Q: What does HSE06 give for Ge on Si's site next to a vacancy of Si in β-Si3N4 (space group P63/m) (charge -1, spin 1/2, about C1 symmetry, nucleus: Si with 4 N at 1.69 to 1.74 Å, 1.69 Å from the atom with the most spin) (remark: the isotropic part lacks core polarization)?
A: The isotropic ²⁹Si hyperfine coupling a is 24.3 MHz and the axial ²⁹Si hyperfine coupling b (A∥ = a + 2b) is -2.58 MHz.

Q: What does PBEsol give for the [1-10] step on the (110) surface of Ta (space group Im-3m) (obtained from the unreconstructed stepped (5 5 -2) surface with single-layer steps and 8.2 Å terraces) (remark: such dipoles came out smaller than the few measured ones)?
A: The step dipole moment per period (positive if it lowers the work function) is 0.558 D.

Q: What does a collision-limit estimate on ωB97M-V//PBE0-D3(BJ) with Lindemann falloff give for the gas-phase reaction TaI3 → TaI2 + I (remark: not checked against measurements; a ground state's spin is unsure)?
A: The log10 of an upper bound on the rate constant in s⁻¹ (300 °C, in 100 Pa of N2) is -14.5.

Q: What does PBEsol give for the solute Al on the (100) surface of Cu (space group Fm-3m) (unreconstructed, with the step along [011], on the vicinal (9 -1 1) surface with terraces 11.4 Å wide, one Al per 7.6 Å of step) (remark: not checked against measurements; the binding is too near zero to tell its sign)?
A: The binding energy to the step (from its best terrace site to its best step site, positive if it gathers at steps) is 0.04 eV, the change in the step energy per length (on moving the Al from the terrace to the step) is -5 meV/Å, the log10 of the ratio of its best step site's occupancy to its best terrace site's (dilute Boltzmann estimate at 25 °C) is 0.6, the log10 of the ratio of its best step site's occupancy to its best terrace site's (dilute Boltzmann estimate at 200 °C) is 0.4 and the log10 of the ratio of its best step site's occupancy to its best terrace site's (dilute Boltzmann estimate at 400 °C) is 0.3.

Q: What does r2SCAN+rVV10//rev-vdW-DF2 give for CH2CCH2 on the Mo/Si-terminated (110) surface of tetragonal MoSi2 (remark: the same calculation in rev-vdW-DF2 missed its lab check on binding energies)?
A: The harmonic free energy of adsorption at 10 Pa (200 °C) is -1.28 eV, the harmonic free energy of adsorption at 10 Pa (300 °C) is -1.00 eV and the harmonic free energy of adsorption at 10 Pa (400 °C) is -0.72 eV.

Q: What does CCSD(T)//ωB97X-D3(BJ) give for the gas-phase dissociation n-Si4H10 → SiH3SiH2SiH2 + SiH3 (parent molecule: tetrasilane) (remark: not checked against measurements)?
A: The bond dissociation energy at 0 K is 3.18 eV.

Task: estimate the ωB97M-V//ωB97X-D3(BJ) result for the gas-phase reaction Al(CH3CH(CH3)O)(CH3)2 + Si(OH)2(OSiH3)2 → Al(OSi(OH)(OSiH3)2)(CH3CH(CH3)O)(CH3) + CH4 (second reactant: a molecular model of a geminal silanol; surface modeled: silica) (remark: not checked against measurements).
Answer: activation enthalpy at 298 K (from separated reactants, singlet path) -43.7 kJ/mol

Task: estimate the r2SCAN result for an In atom (bonded to 6 O at 2.07 to 2.50 Å) in non-crystalline In–Ga–Zn oxide with [In]:[Ga]:[Zn] = 5:1:3 (defect-free, melt-quenched sample 4) (remark: such values missed their lab check, which had only other elements; a learned potential made the glass).
Answer: quadrupole coupling C_Q of ¹¹⁵In -266 MHz and field-gradient asymmetry η 0.88

Q: What does optB88-vdW//r2SCAN+rVV10 give for the reaction Hf(OtBu)4 → C16H35HfO4* + H* (by C-H scission; Hf(OtBu)4 = tetrakis(tert-butoxo)hafnium) at a full inhibitor layer of 3-hexyne (bound by hexyne → C6H9* + ½ H2; 3.4 per nm²) on bare W(110) (1.48 nm² cell) (remark: not checked against measurements)?
A: The transition-state energy (relative to the separated reactants) is 1.81 eV, the activation barrier (from the adsorbed state) is 2.94 eV, the shift of the transition-state energy by the inhibitor (inhibited less uninhibited surface, each at its best site) is 4.16 eV and the reaction energy (from the separated reactants to the adsorbed products) is 1.25 eV.

Q: What does ωB97X-D3(BJ) give for gaseous ScCl2(OEt)⁻ (doublet, anion of: dichloro(ethoxo)scandium)?
A: The Sc-Cl distance (center to ligand) is 2.420 Å, the Sc-O distance is 1.917 Å, the Cl-Sc-Cl angle is 122 degrees, the smallest Cl-Sc-O angle is 119 degrees and the largest Cl-Sc-O angle is 120 degrees.

Q: What does r2SCAN+rVV10//rev-vdW-DF2 give for the reaction TaBr5(g) + Si2Cl6(g) + 11/2 H2(g) → TaSi2(s) + 5 HBr(g) + 6 HCl(g) (remark: this method missed its lab check, putting depositions too far uphill)?
A: The electronic reaction energy is 7.25 eV, the reaction free energy with each gas at 1 bar (200 °C) is 4.65 eV, the reaction free energy with each gas at 1 bar (300 °C) is 4.13 eV and the reaction free energy with each gas at 1 bar (400 °C) is 3.62 eV.

Task: estimate the PBEsol on r2SCAN+rVV10 geometries result for a free-standing (11-20) film of 10 cation layers cut from wurtzite (P63mc) ZnO (with 1 × (O replaced by NH) on each face per 29 Å² cell) (remark: not checked against measurements).
Answer: surface energy (mean of both faces, relative to the crystal and free NH3 and H2O at 0 K) 1.18 J/m², energy relative to the bulk wurtzite (P63mc) phase and free NH3 and H2O at 0 K 213.3 meV per cation and energy change from the bare film (per O replaced by NH, taking up NH3 and giving off H2O, negative if favorable) 0.232 eV

Q: What does scalar-relativistic ωB97M-V give for the Na + Rb system (two neutral atoms in free space) (lowest potential curve found, separated-atom asymptote set to zero) (remark: not checked against measurements)?
A: The interaction energy (1.8 Å apart) is 4.954 eV, the interaction energy (2 Å apart) is 2.504 eV, the interaction energy (2.2 Å apart) is 1.232 eV, the interaction energy (2.4 Å apart) is 0.502 eV, the interaction energy (2.6 Å apart) is 0.034 eV and the interaction energy (2.8 Å apart) is -0.283 eV.

Q: What does HSE06 on r2SCAN geometries give for an O atom (bonded to 2 Ga and 1 Zn; 2.84 Å from the defect) at an O vacancy holding one H (charge +1; as H on metal; the missing O was bonded to 3 In and 1 Ga; nearest metals Ga at 1.9 Å, In at 2.3 Å, In at 2.4 Å, In at 2.5 Å and In at 3.0 Å) in InGaZnO4 (amorphous, low density, 5.53 g/cm³) (remark: such values missed their lab check; a learned potential made the glass)?
A: The quadrupole coupling C_Q of ¹⁷O is 5.00 MHz.

Task: estimate the rev-vdW-DF2 result for aluminum cluster (n = 4) on a bare InP(110) substrate (no reaction with the surface) (remark: the same calculation in r2SCAN+rVV10 missed its lab check; may include a change of the surface itself; rests on an intact structure that is metastable against reacting with the surface; the heaped form may be barely stable, or a saddle; the flat form isn't level).
Answer: energy of the heaped or upright form less the flat-lying form 0.79 eV

Task: estimate the PBEsol + defect scattering theory result for an Al-on-Cu antisite defect in Cu3Al (space group Pmmn) (Cu(2b) site, setting with a < b) (remark: not checked against measurements).
Answer: residual resistivity in the dilute limit (averaged over directions) 2.39 μΩ cm per at.%

Task: estimate the transition-state theory on optB88-vdW//r2SCAN+rVV10 result for trichloro(cyclopentadienyl)hafnium adsorbed on clean Pt(111) (simulation cell cross-section 1.07 nm²) (remark: not checked against measurements; its electronic state is in doubt).
Answer: Arrhenius activation energy of molecular desorption (250 °C) 1.42 eV, log10 of the rate constant of molecular desorption in s⁻¹ (150 °C) 1.7, log10 of the rate constant of molecular desorption in s⁻¹ (250 °C) 4.9, log10 of the rate constant of molecular desorption in s⁻¹ (350 °C) 7.1 and log10 of the rate constant of molecular desorption in s⁻¹ (450 °C) 8.7

Q: What does r2SCAN+rVV10 on rev-vdW-DF2 geometries give for an ordered monolayer of the thiol C2H6S (R-SH → RS* + ½ H2, R = ethyl) on clean TiN(100) (1-molecule cell, 3.74 molecules/nm²) (remark: this kind of calculation missed its lab check; such changes were mostly too negative)?
A: The change in work function on coating is 1.03 eV.

Q: What does r2SCAN give for Hf0.5Zr0.5O2 (polar orthorhombic Pca2₁) doped with Gd on 6.25% of the cation sublattice and charge-balanced by vacancies on 1.56% of O sites (epitaxially strained to the (001) plane of the polar phase at +3% biaxial strain, in its own lowest-energy orientation, single Hf15Zr15Gd2O63 SQS) (remark: not checked against measurements; 4f levels left out)?
A: The computed band gap (counting any defect levels) is 3.93 eV.

Task: estimate the r2SCAN result for Al2O3 (space group R-3c) (corundum structure, uniaxial tension along [2-1-10], all other stress components relaxed) (remark: past the first instability in r2SCAN).
Answer: volume change (at 15% tensile strain) 9.9 %, volume change (at 17.5% tensile strain) 12.0 % and volume change (at 20% tensile strain) 14.2 %

Q: What does r2SCAN on HSE06 geometries give for N incorporated on the C sublattice complexed with interstitial F in 4H-SiC (4H polytype, charge +1, spin 1/2, on the quasi-cubic site of C, about Cs symmetry, nucleus: Si with 1 N at 1.79 Å and 3 C at 1.86 to 1.88 Å, 1.79 Å from the atom with the most spin, mean of 2 alike) (remark: this charge is never the stable one; the isotropic part lacks core polarization)?
A: The isotropic ²⁹Si hyperfine coupling a is 9.88 MHz and the axial ²⁹Si hyperfine coupling b (A∥ = a + 2b) is -0.94 MHz.

Q: What does PBEsol + transition-state theory with r2SCAN vibrations give for platinum–aluminum divacancy in Pt2Al3 (space group P-3m1) (remark: the same calculation in r2SCAN missed its lab check on diffusion in compounds; a lower path may exist)?
A: The log10 of the defect's own diffusion coefficient in cm²/s at 300 °C (in the basal plane) is -14.4.

Task: estimate the RPBE//rev-vdW-DF2 result for SiOH(ads) on Mo(321) (remark: the same calculation in rev-vdW-DF2 missed its lab check).
Answer: formation energy (against H2O(g), SiH4(g) and H2(g)) -1.97 eV

Task: estimate the r2SCAN-D4/SMD//B3LYP-D4 result for the aqueous cleavage of the Ge-Si bond of Ge(SiH3)(OH)2-SiH3 (a cluster model of SiGe) by F⁻ (3 further explicit waters, etchant at 1 mol/L, associative path) (remark: this method missed its lab check; ωB97M-V's barriers for Ge and SiGe are far above those from measured etch rates).
Answer: Gibbs energy barrier at 25 °C (largest rise from the reactants or any minimum reached first) 118.3 kJ/mol and log10 of the Eyring rate per bond in s⁻¹ (25 °C, 1 mol/L of etchant) -7.9

Task: estimate the r2SCAN+rVV10 result for ZrO2 in the tetragonal P42/nmc phase with 12.5% scandium and 12.5% tantalum substitution on the cation sublattice (zero external stress, random alloy modelled by one Zr24Sc4Ta4O64 SQS) (remark: not checked against measurements).
Answer: Hill bulk modulus 174 GPa and Hill shear modulus 53 GPa

Task: estimate the PBE0-D3(BJ) on r2SCAN+rVV10 geometries result for one Kr atom in a-SiN:H ([H] = 20 at.%, cell composition Si44N62H26) (in one cell's bottleneck window, ringed by 6 silicon and 6 nitrogen atoms, centered 0.92 Å from the nearest atom of the unperturbed matrix, closest approach 2.26 Å between krypton and hydrogen) (remark: not checked against measurements; the glass is a bond-switching model).
Answer: barrier to permeation (highest point of the easiest path through the glass, relative to the free gas) 4.87 eV and barrier to diffusion (highest point of the easiest path through the glass, relative to the lowest site) 5.29 eV

Task: estimate the HSE06 result for Ag at a substitutional site in Ge (N↑ − N↓ equivalent to 1 μB at q = 0 and 2 μB at q = -1) (remark: the spin is unsure).
Answer: mass-weighted displacement ΔQ between the charge states (0/-1) 2.17 amu^½ Å and largest displacement of an atom between the charge states (0/-1) 0.08 Å

Q: What does r2SCAN + SOC + Boltzmann transport with a constant mean free path give for Zr2NiP (space group P21/m) (relaxed using the r2SCAN functional, b the shortest axis and c the longest) (remark: not checked against measurements)?
A: The transverse orbital magnetoresistance Δρ/ρ (averaged over three axes, with field times mean free path at 100 T nm) is 1.6 %, the transverse orbital magnetoresistance Δρ/ρ (averaged over three axes, with field times mean free path at 1000 T nm) is 39 %, the longitudinal orbital magnetoresistance Δρ/ρ (averaged over three axes, with field times mean free path at 100 T nm) is 0.59 % and the longitudinal orbital magnetoresistance Δρ/ρ (averaged over three axes, with field times mean free path at 1000 T nm) is 14 %.

Task: estimate the r2SCAN result for an O atom (bonded to 3 Ga; 3.05 Å from the defect) at interstitial H (charge +1; as a hydroxyl; nearest metals Ga at 2.5 Å, Ga at 2.6 Å, Ga at 2.6 Å, Ga at 3.2 Å and Ga at 3.3 Å) in a-Ga2O3 (remark: not checked against measurements; a learned potential made the glass; without the cell's charged background, about 0.2 eV higher per unit of positive charge; with the core hole its sign may differ).
Answer: initial-state O 1s binding-energy shift (relative to its element's mean in the defect-free film) -0.03 eV and initial-state O 1s binding-energy shift (relative to the same atom without the defect) 0.04 eV

Task: estimate the ωB97M-V//r2SCAN+rVV10 result for the reaction BuPO3H2 → PC4H11O3(H)* (in which the surface's O-H bond parts, with what it took from the surface in brackets; BuPO3H2 = butylphosphonic acid) on a-WO3 surface (4.1 OH nm⁻²) representing the native oxide of tungsten (simulation cell cross-section 1.46 nm²) (remark: not checked against measurements; one patch of a glass that a learned potential made).
Answer: reaction energy (from the separated reactants to the adsorbed products) -1.56 eV

Q: What does LAK on r2SCAN geometries give for Zr-doped ZnO (P63mc, 2.78% of Zn sites substituted, 1.2×10²¹ cm⁻³) (periodic dopants in the neutral charge state, lattice vectors of the r2SCAN-relaxed undoped host, spin-orbit effects omitted) (remark: not checked against measurements)?
A: The dopant scattering potential for electrons (rms matrix element times cell volume, between states 0.60 Å⁻¹ apart and 1.05 eV from the band edge) is 20 eV Å³.

Task: estimate the r2SCAN result for F incorporated on the O sublattice complexed with Mg incorporated on the In sublattice in bixbyite In2O3 (net charge 0, on the indium lattice site with 6 In–O bonds of 2.18 Å) (remark: such values missed their lab check, which had only other elements).
Answer: initial-state In 3d binding-energy shift from the perfect crystal (mean over 2 atoms 2.8 Å from the defect's centre) 0.22 eV, initial-state In 3d binding-energy shift from the perfect crystal (one atom 3.1 Å from the defect's centre) 0.32 eV and initial-state In 3d binding-energy shift from the perfect crystal (mean over 2 atoms 4.1 Å from the defect's centre) -0.16 eV